Simulation summary

With WC, we obtain for cubic UPt$_4$Cd [No. 216] (remark: not the ground state) a density of states within about 0.2 eV of the Fermi energy of 1.543 states/eV per atom, a spin polarisation in the vicinity of the Fermi level of 59.51 % and a maximum local spin moment of 1.623 μ_B.
With r²SCAN, we obtain for rhombohedral Ga$_5$Al$_2$P$_3$Sb$_4$ [No. 160] (+3% biaxial strain in the (0001) plane) an a-axis length of 4.267 Å, a lattice parameter c of 70.14 Å, a crystal density of 4.427 g/cc, an average nearest-neighbor distance of 2.506 Å, a minimum first-shell coordination distance d$_{min}$ of Sb of 2.627 Å and a distance from antimony to the furthest atom in its first coordination sphere of 2.657 Å.
Calculations on rhombohedral Na$_4$CdAs$_2$ [No. 166] (+2.4% biaxial strain in the (0001) plane, other dimensions held) with GGA-PBEsol yield a conduction-band effective mass of 0.14 m_0.
Calculations on orthorhombic Li$_2$CdSiS$_2$Se$_2$ [No. 42] with HSE06 yield a calculated direct band gap of 3.201 eV.
With GFN1-xTB (tight binding), we obtain for monoclinic SnSi$_4$C$_5$ [No. 8] (remark: without LO-TO splitting) a highest phonon wavenumber at q = 0 (without LO–TO splitting) of 833 cm-1.
Calculations on monoclinic Sr$_6$AsP$_2$At$_3$ [No. 15] with optPBE-vdW (remark: doubtful: it includes the strain energy of another functional's geometry) yield a heat of formation of -1.53 eV/atom.
Calculations on monoclinic Sc$_6$As$_4$TeS [No. 12] with r²SCAN yield an a-axis length of 6.735 Å, a lattice constant b of 11.69 Å, a lattice parameter c of 6.727 Å, a crystal density of 4.843 g/cc, an average nearest-neighbor distance of 2.675 Å and a lattice angle β of the conventional cell of 109.3 degrees.
With WC, we obtain for tetragonal Zr$_2$AuNiCu$_2$In$_2$ [No. 115] a density of states within about 0.2 eV of the Fermi energy of 0.239 states/eV per atom.
With r2SCAN+rVV10, we obtain for rhombohedral TaMo$_2$Ni [No. 166] a heat of formation of 0.34 eV/atom.
Calculations on tetragonal TiPt$_6$Sn [No. 123] with PET-OMat-S (machine-learned potential) yield a heat of formation of -0.64 eV/atom.
Calculations on rhombohedral ScAl$_2$SiNO [No. 166] with MACE-MPA-0 (machine-learned potential) (remark: doubtful: it relaxed to a cell whose proportions differ from the given one's by over 8%) yield an elastic stiffness coefficient c$_{44}$ of 61.95 GPa, a Poisson's ratio ν$_H$ in the Hill approximation of 0.318, an aggregate compressional wave velocity V$_P$ of 7.242 km/s, an aggregate shear-wave velocity V$_S$ of 3.740 km/s and a Θ$_D$ (elastic) of 518.5 K.
Calculations on cubic UPb [No. 221] with rVV10 yield a density of states within about 0.2 eV of the Fermi energy of 2.155 states/eV per atom, a ⟨v$_F$⟩ of 1.681 10⁵ m/s, a spin polarisation in the vicinity of the Fermi level of 67.67 % and a maximum local spin moment of 2.794 μ_B.
Calculations on L12 PtCo$_3$ with GGA-PBEsol yield a total magnetic moment per atom of 1.38 Bohr magnetons per atom.
With r²SCAN, we obtain for tetragonal Ir$_2$PtAl$_3$ [No. 123] an elastic stiffness coefficient c$_{33}$ of 269.8 GPa, an elastic stiffness coefficient c$_{44}$ of 111.9 GPa, a Poisson's ratio ν$_H$ in the Hill approximation of 0.312, an aggregate compressional wave velocity V$_P$ of 5.259 km/s, an aggregate shear-wave velocity V$_S$ of 2.748 km/s and a Θ$_D$ (elastic) of 381.5 K.
With r²SCAN, we obtain for monoclinic Fe$_6$Al$_2$PN [No. 12] a total magnetic moment per atom of 1.39 Bohr magnetons per atom.
Calculations on monoclinic C$_4$MnNO$_5$ [No. 15] with r2SCAN+D3(BJ) yield an average volume per atom of 14.9 A^3/atom.